Task: estimate the r2SCAN+rVV10 result for Ba₆SeS₃Br₂ in C2/m.
Answer: bulk modulus 41 GPa

Task: estimate the r2SCAN result for Pt₂Pd₄Y₂B in P4/mmm.
Answer: bulk modulus 155 GPa

Task: estimate the r2SCAN result for RhScSr₂O₆ in Fm-3m.
Answer: bulk modulus 165 GPa

Task: estimate the r2SCAN result for PbPdDy in P-62m.
Answer: bulk modulus 94 GPa

Q: What does r2SCAN give for PbCdNa₂ in F-43m?
A: The bulk modulus is 28 GPa.

Task: estimate the r2SCAN result for Ga₄MgCa in P-6m2.
Answer: bulk modulus 58 GPa

Task: estimate the r2SCAN result for Ca2RhZn3 in P63/mmc.
Answer: bulk modulus 69 GPa

Q: What does r2SCAN give for Zn₄Sc₃La in P4/mmm?
A: The bulk modulus is 69 GPa.